When oxygen substituting for bromine (OBr) in CsCdBr3 (space group P63/mmc) is calculated with r2SCAN+rVV10 with HSE06 band edges, the emission width at 300 K (electron capture at charge 0) is 0.65 eV. We ran r2SCAN+rVV10 with HSE06 band edges on a selenium self-interstitial (Se_{i}) in Mg3Te2Se (space group Cc) and found that its emission width at 300 K (hole capture at charge -2) is 0.42 eV.